Calculated properties

We ran LAK with a full core hole on r2SCAN geometries on an O atom (neighbours Ga at 1.89 Å (which has 5 O), In at 2.11 Å (5 O), In at 2.14 Å (5 O), In at 2.36 Å (6 O)) in amorphous ternary oxide containing indium and gallium in a mole ratio of 1 to 2 (melt-quench model no. 4, without defects, 1 eV smearing, energy calibration from the experimental ZnO peak position) (remark: not checked against measurements; a learned potential made the glass) and found that its O K-edge absorption cross section at the 1st of 3 peaks is 0.88 Mb, its maximum cross-section σ_max of O K-edge absorption peak 2 of 3 is 0.80 Mb and its σ_abs at the 3rd of 3 O K-edge peaks is 0.41 Mb.

When an O atom (of a hydroxyl; neighbours Ga at 2.04 Å (which has 5 O), In at 2.26 Å (5 O), In at 2.42 Å (6 O); H at 0.976 Å; 0.98 Å from the defect) at interstitial H (charge +1; as a hydroxyl; nearest metals Ga at 2.5 Å, In at 2.8 Å, In at 2.9 Å, In at 3.0 Å and In at 3.0 Å) in underdense amorphous InGaZnO4 of density 4.75 g/cm³ (smeared by 1 eV, energy axis anchored to the peak position measured for ZnO) is calculated with LAK with a full core hole on r2SCAN geometries (remark: not checked against measurements; a learned potential made the glass; includes a lasting rearrangement of the glass), the O K-edge absorption cross section at the 1st of 2 peaks is 1.81 Mb and the maximum cross-section σ_max of O K-edge absorption peak 2 of 2 is 0.50 Mb.

We ran PBEsol on r2SCAN+rVV10 geometries on an M-phase (P21/c) Hf0.5Zr0.5O2 (001) film with 6 layers of metal ions and vacuum on both sides (Hf and Zr in alternate planes, 2×1 cell, bare, doped with 1 Ti for Hf per 53 Å² cell, dopants in the outermost cation layer at the face with the lower vacuum level before doping) (remark: not checked against measurements; includes a lasting rearrangement of the host) and found that its doping reaction energy (reactant: rutile TiO2, by-product: monoclinic HfO2) is -0.688 eV per Ti and its vacuum-level step of the doped film minus that of the undoped film (each as the originally higher-level face minus the other) is -0.31 eV.

When a Zr atom (in Cl3Zr; bonded to 3 Cl, and to 3 O of the surface) of reacted ZrCl4 (split into Cl3Zr (on Ga and O) and Cl (on Ga)) on bare β-Ga2O3(010) (coverage 0.73 per nm²) is calculated with r2SCAN ΔSCF on r2SCAN+rVV10 geometries (remark: not checked against measurements; the surface is metastable, as it has a lower form; other products may be lower; less sure for a transition metal in a compound), the shift in Zr 3d5/2 core ionisation energy relative to zirconium attached to 4 Cl in ZrCl4 gas is -1.85 eV, the initial-state component of the Zr 3d5/2 binding energy shift with respect to Zr coordinated by 4 Cl atoms in gaseous ZrCl4 is -0.80 eV and the final-state component ΔE_final of the Zr 3d5/2 shift from Zr bonded to 4 Cl in ZrCl4 gas is -1.05 eV.

We ran DFT (r2SCAN) on a Zn atom (bonded to 4 O; 3.81 Å from the defect) at an O vacancy with one H 2.2 Å away (charge -1; as H on metal; the missing O was bonded to 2 Ga and 1 Zn; the metals nearest to the vacant site are Ga at 1.6 Å, Ga at 1.7 Å, Zn at 2.4 Å, Ga at 3.0 Å and Ga at 3.1 Å) in amorphous ternary oxide containing gallium and zinc in a mole ratio of 5 to 1 (remark: not checked against measurements; a learned potential made the glass; metals trap two of the electrons; without the cell's charged background, about 0.2 eV higher per unit of positive charge; with the core hole its sign may differ) and found that its initial-state Zn 1s binding energy relative to the average for zinc in the defect-free film is 0.42 eV and its defect-induced initial-state shift in the Zn 1s binding energy of the same atom is -0.02 eV.

When the product complex for the gas-phase silylation reaction ZrF4 + Si2Cl6 → Zr(SiCl3)F3 + SiCl3F (singlet state) is calculated with r2SCAN-D4//ωB97X-D3(BJ) (remark: not checked against measurements), the relative enthalpy ΔH at 298 K (isolated reactants taken as zero) is 38.6 kJ/mol.

We ran ωB97M-V/SMD//B3LYP-D4 on the first transition state in the aqueous cleavage of the Si-Si bond of Si(OH)-Si at a corner of a ten-atom cage cut from silicon and capped with H, as on a (111) face (a cluster model of silicon) by F⁻ with NH4⁺ (3 further explicit waters, etchant at 1 mol/L, its parts already together, associative path; at this point: Si-F forms) and found that its Wiberg bond order between the central Si and the leaving Si is 0.84, its IAO-derived charge of the silicon center is 0.68 e, its IAO charge on the leaving Si is 0.10 e and its Wiberg bond order of the Si–F bond being formed is 0.19.

We ran DFT (r2SCAN) on an O atom (bonded to 3 In and 1 Zn; 3.36 Å from the defect) at an O vacancy with one H 2.8 Å away (charge -1; as H on metal; the missing O was bonded to 3 In; the metals nearest to the vacant site are In at 1.5 Å, In at 1.9 Å, In at 2.3 Å, In at 2.8 Å and In at 3.4 Å) in amorphous ternary oxide containing indium and zinc in a mole ratio of 5 to 1 (remark: not checked against measurements; a learned potential made the glass; metals trap two of the electrons, and in HSE06 such forms are almost never as stable as charge +1; without the cell's charged background, about 0.2 eV higher per unit of positive charge; with the core hole its sign may differ) and found that its initial-state O 1s binding energy relative to the average for oxygen in the defect-free film is -0.51 eV and its defect-induced initial-state shift in the O 1s binding energy of the same atom is -0.01 eV.